Simulation summary

## Si, defect pair of the chromium interstitial and substitutional carbon, charge 0, spin 2, about Cs symmetry, nucleus: Si with 1 C at 1.91 Å and 3 Si at 2.37 to 2.42 Å, 3.8 Å from the atom with the most spin
DD-PBE0 on HSE06 geometries results
remark: the isotropic part lacks core polarization
isotropic hyperfine constant a(²⁹Si): -9.10 MHz
²⁹Si dipolar hyperfine coupling T (A∥ = a_iso + 2T): -0.71 MHz

## the reaction SiCl2CH3* → SiClCH3* + Cl* on Ru(0001)
rev-vdW-DF2 results
remark: not checked against measurements
reaction energy for separately adsorbed reactants and products: -0.80 eV

## NbB₂ (#191), cobalt-on-boron substitution
optB86b-vdW on r2SCAN geometries results
remark: not checked against measurements
defect formation energy of dissolved Co, chemical potentials fixed by bulk Co and bulk B: 0.11 eV

## oxidation of a model Si(100) site by HO₂⁻ in water (Si-Si bond of SiF₂-Si, edge of a Si10 cage with H caps), 3 further explicit waters, etchant at 1 mol/L, multistep oxidation
ωB97M-V/C-PCM//B3LYP-D4 results
remark: this method missed its lab check; the change with temperature is unreliable; rough, as its top isn't a saddle
per-bond log10 TST rate (rate in s⁻¹) for 1 M etchant at T = 80 °C: 7.2

## amorphous InGaZnO4 (cooled at 3 K/ps), O atom (bonded to 1 In, 1 Ga and 1 Zn; 3.77 Å from the defect) at interstitial H (charge -1; as H on metal; nearest metals Zn at 1.6 Å, Ga at 2.0 Å, Zn at 2.2 Å, Zn at 2.8 Å and Ga at 2.9 Å)
r²SCAN results
remark: not checked against measurements; a learned potential made the glass; usually not the lowest form at this charge; without the cell's charged background, about 0.2 eV higher per unit of positive charge; with the core hole its sign may differ
initial-state O 1s binding energy relative to the average for oxygen in the defect-free film: -0.38 eV
O 1s BE shift (initial state only, same atom, defective minus pristine): 0.01 eV

## Al–I bond cleavage (Al(Me-amd)I* → Al(Me-amd)* + I*) on the Al/Sc termination of Al₃Sc(111), Me-amd: N,N'-dimethylacetamidinate
harmonic transition-state theory on rev-vdW-DF2 results
remark: this method missed its lab check on barriers
log10 k_fwd (s⁻¹) at 200 °C: 10.6
log10 k_fwd (s⁻¹) at 300 °C: 10.8
log10 k_fwd (s⁻¹) at 400 °C: 11.0
log10(k_rev/s⁻¹) at 300 °C, per site at unit coverages: 13.1

## a-In–Ga–Zn–O with cation ratio In:Ga:Zn = 2:2:1, Ga atom (bonded to 4 O at 1.81 to 1.89 Å), defect-free, quenched sample 4
HSE06 on r2SCAN geometries results
remark: such values missed their lab check; a learned potential made the glass
C_Q(⁷¹Ga): 19.3 MHz

## gas-phase dissociative ionization e⁻ + ZrCp(NMe2)2 → ZrCp(NMe2) + NMe2⁺ + 2 e⁻
r2SCAN-D4//ωB97X-D3(BJ) results
remark: not checked against measurements; a ground state's spin is unsure; the ion is taken intact, though it has a lower isomer
thermodynamic energy threshold E_thr at 0 K: 12.22 eV

## polar orthorhombic (Pca21) Hf0.25Zr0.75O2, stress-free, one quasi-random Zr24Hf8O64 cell, single domain, axis 1 the long one and 3 along the polarization as counted from fluorite
r2SCAN+rVV10 results
remark: not checked against measurements
C11: 388 GPa
C22: 397 GPa
C33: 383 GPa
C23: 129 GPa
C13: 113 GPa
C12: 151 GPa

## amorphous In-Ga-Zn oxide (In:Ga:Zn = 3:1:2), Zn atom (bonded to 5 O; 3.65 Å from the defect) at an O vacancy (charge +2; the missing O was bonded to 1 In and 2 Zn; nearest metals Zn at 2.2 Å, In at 2.6 Å, Zn at 2.9 Å, Zn at 3.2 Å and In at 3.2 Å)
HSE06 on r2SCAN geometries results
remark: such values missed their lab check; a learned potential made the glass; the sign means little, as η is near 1
⁶⁷Zn quadrupolar coupling constant C_Q: -31.1 MHz

## 3R-MoS₂ (#160), copper interstitial, in the growth that favours it most, with chemical potentials relative to the elements of 0 eV for Cu
r2SCAN+rVV10 with HSE06 band edges + a hydrogenic model with r2SCAN's band mass results
remark: a lower state may be missing; not checked against measurements
formation energy E_f of the defect with charge 0 for a Fermi level at the top of the valence band: 1.55 eV

## the gas-phase ion-pair formation e⁻ + AsF5 → AsF4⁺ + F⁻ + e⁻
PBE0-D3(BJ)//ωB97X-D3(BJ) results
remark: not checked against measurements
thermodynamic energy threshold E_thr at 0 K: 10.42 eV

## SiF₂Br⁺ formation from gas-phase SiHF₂Br (e⁻ + SiHF₂Br → SiF₂Br⁺ + H + 2e⁻)
ωB97M-V//ωB97X-D3(BJ) results
remark: not checked against measurements
thermodynamic energy threshold E_thr at 0 K: 12.38 eV

## isolated neutral K–Re atom pair, lowest electronic state found, spin-unrestricted
scalar-relativistic r2SCAN results
net unpaired electron count at an internuclear distance of 1.3 Å: 2
net unpaired electron count at an internuclear distance of 1.4 Å: 2
net unpaired electron count at an internuclear distance of 2 Å: 4
net unpaired electron count at an internuclear distance of 2.2 Å: 4
net unpaired electron count at an internuclear distance of 2.4 Å: 4
net unpaired electron count at an internuclear distance of 2.6 Å: 4

## c-In₂O₃, sodium interstitial, with the pure elements as reservoirs
r2SCAN with HSE06 band edges results
remark: a lower state may be missing; not checked against measurements
formation energy ΔE_f with the Fermi level at the center of the bandgap: -1.00 eV
lowest-formation-energy charge state at midgap: 1 e

## gas-phase dissociative ionization e⁻ + WPhCl5 → WCl5⁺ + Ph + 2 e⁻
B2GP-PLYP-D3(BJ)//ωB97X-D3(BJ) results
remark: not checked against measurements
thermodynamic energy threshold E_thr at 0 K: 10.23 eV

## Ge(100)-(2×1) with two H per dimer, one on each dimer atom, reaction Ge-H* + Ge2H6 → Ge-GeH3* + GeH4, 1.28 nm² cell, gas at 10 Pa
transition-state theory on r2SCAN+rVV10 results
remark: this method missed its lab check on sticking probabilities; a lower path may exist; with estimated vibrations
lg(A/s⁻¹) for the forward reaction of the adsorbed reactant, T = 250 °C: 12.3
log10[k(250 °C)/s⁻¹] for the adsorbed precursor state reacting: -8.2

## WC (#187), isolated 0.51 nm thick (101̄0) slab, 4 atomic layers, unlike faces with the top one C-terminated, 300 K, current along [1-210]
RPBE on rescaled r2SCAN geometries results
remark: not checked against measurements; functionals differ widely on its moments
ballistic Landauer conductance per unit width at μ − E_F = -0.2 eV: 11.2 G₀/nm
ballistic Landauer conductance per unit width at μ − E_F = -0.1 eV: 10.6 G₀/nm
ballistic Landauer conductance per unit width at μ − E_F = +0.1 eV: 8.88 G₀/nm
ballistic Landauer conductance per unit width at μ − E_F = +0.2 eV: 8.44 G₀/nm

## Ti (#194), Zr substituting for Ti at the I2 intrinsic stacking fault on (0001)
r²SCAN results
remark: not checked against measurements
ΔE_seg (site adjacent to the fault plane, nearest position, negative = segregation favored): -0.104 eV

## zinc blende ZnO co-doped with 8.33% Li and 8.33% Ga on the cation sites, stress-free, one quasi-random Zn40Li4Ga4O48 cell
HSE06 on r2SCAN+rVV10 geometries results
remark: not checked against measurements
VBM position with the wurtzite VBM as zero, anion-aligned: -0.13 eV
LUMO level relative to the wurtzite phase's LUMO, aligned at the anions: -0.07 eV

## Ta_2 cluster on H-terminated 4H-SiC(0001) (one H per top-layer Si atom), lowest form found, including any reaction with the surface
rev-vdW-DF2 results
remark: the same calculation in r2SCAN+rVV10 missed its lab check; it reacts with the surface, and a lower structure may well be missing
energy gain per atom on clustering of isolated adatoms (positive if clustering is favorable): 1.28 eV
formation energy per atom with respect to bulk metal: 3.23 eV
per-atom atomization energy of the supported cluster, to free atoms and the bare surface: 5.03 eV

## the reactant complex of the gas-phase ligand exchange IrF6 + TiCl4 → IrClF5 + TiCl3F, quartet
ωB97M-V//ωB97X-D3(BJ) results
remark: not checked against measurements; strong spin-orbit coupling is left out
relative enthalpy at 298 K (vs. separated reactants): -44.2 kJ mol⁻¹

## interstitial F atom beneath the CoSi₂(111) surface with Si termination, the most weakly bound atom of an adsorbed layer of 4.0 F atoms/nm² (2 per cell), with the others left on the surface, most stable site up to 2.58 Å deep
BEEF-vdW on rescaled rev-vdW-DF2 geometries results
remark: the same calculation in rev-vdW-DF2 missed its lab check on pure metals; the thin clean slab is slightly more stable with its upper planes slid; metastable, as a structure with a displaced host atom lies lower
energy difference ΔE with respect to F at the surface adsorption site: 3.68 eV

## gaseous B(PH3), name: (phosphine)boron
ωB97M-V//ωB97X-D3(BJ) results
B 2p weight in the excess-electron MO of the relaxed anion: 65 %
H 1s weight in the excess-electron MO of the relaxed anion: 18 %
P 3p weight in the excess-electron MO of the relaxed anion: 9 %
added-electron orbital character not attributable to occupied free-atom shells (geometry-optimized anion): 7 %
excess-electron orbital RMS radius (optimised anion): 1.9 Å

## HfVSi (#129), r2SCAN structure
HSE06 + Boltzmann transport with a constant mean free path results
remark: the same calculation in r2SCAN missed its lab check; so anisotropic that a polycrystal's value can lie far from the mean
normal Hall coefficient at 295 K (low field along a, negative for n-type conduction): 2.03 ×10⁻¹⁰ m³/C
ordinary Hall resistivity per unit field ρ_H/B at 295 K for weak B along c (negative for electron-like conduction): 1.22 ×10⁻¹⁰ m³/C
ordinary ⟨R_H⟩ (295 K, B → 0, orientation average): 1.76 ×10⁻¹⁰ m³/C

## F at the coincidence interface of Mo(110) with N-terminated WC-type TaN(0001), one solute atom per 1.05 nm², matched at 15:14 surface cells, rotated by 0.4°, TaN strained by 1.4% and -0.7%
r²SCAN results
remark: not checked against measurements; an idealized interface, with no sites tried inside the TaN
impurity segregation energy from substitutional solution in bulk molybdenum, energetically most favourable site (negative if bound): -2.18 eV

## capture of a free electron by vapor-phase RuH₂(CO) with dissociation to RuH₂⁻ + CO
ωB97M-V//ωB97X-D3(BJ) results
remark: not checked against measurements
thermodynamic energy threshold E_thr at 0 K: 1.14 eV

## methyl-terminated amorphous SiO₂ with residual OH (2.8 Si-CH₃ and 1.4 OH per nm²), a model of SiOCH, reaction O-H* + AlMe3 → O-AlMe2* + CH4 (AlMe3 = trimethylaluminium), 1.45 nm² cell, gas at 10 Pa
transition-state theory on HSE06-D3(BJ)//r2SCAN+rVV10 results
remark: r2SCAN+rVV10 missed its lab check on sticking probabilities; one patch of a glass that a learned potential made; the slab may have a lower form
log10(r_net / s⁻¹) per site at 150 °C, competing reactions neglected: 4.5
log10(r_net / s⁻¹) per site at 250 °C, competing reactions neglected: 4.4
log10(r_net / s⁻¹) per site at 350 °C, competing reactions neglected: 4.0
log10(r_net / s⁻¹) per site at 450 °C, competing reactions neglected: 3.5

## amorphous indium-gallium oxide (1:1 In:Ga), O atom (neighbours Ga at 2.02 Å (which has 5 O), In at 2.17 Å (5 O), In at 2.19 Å (6 O), Ga at 2.27 Å (4 O); 2.37 Å from the defect) at an O vacancy (charge 0; the missing O was bonded to 3 In and 1 Ga; nearest metals Ga at 1.8 Å, In at 1.8 Å, In at 2.2 Å, In at 2.5 Å and Ga at 3.3 Å), 1 eV broadening, energy scale calibrated to ZnO's measured peak
r2SCAN with half a core hole results
remark: such values missed their lab check; a learned potential made the glass
photon energy at which the O K-edge absorption cross section first reaches 0.25 Mb: 530.80 eV
O K-edge XAS intensity-weighted average energy (IWAE, 528–548 eV): 538.25 eV
position of the 1st of 2 absorption peaks at the O K edge: 534.3 eV
O K-edge absorption peak energy (2nd of 2 peaks): 538.2 eV

## gas-phase dissociative ionization e⁻ + SiH3(OPh) → SiH3⁺ + OPh + 2 e⁻
CCSD(T)//ωB97X-D3(BJ) results
remark: not checked against measurements
thermodynamic energy threshold E_thr at 0 K: 12.09 eV

## m-HfO₂, technetium-on-hafnium substitution, net spin 3 μB at charge 0 and 2 μB at charge -1
HISS results
remark: the host also self-traps holes; such values missed their lab check
E_em^vert (h⁺ capture, initial q = -1): 3.41 eV
vertical photoionization energy for hole emission from charge state 0: 5.28 eV

## antiparallel two-layer stack with the lower GaS layer on AbbA sites and the upper SnS₂ layer on CbA sites, sites lettered from the bottom, anions in capitals, strained to a common lattice
LDA results
remark: not checked against measurements
calculated band-gap energy: 0.91 eV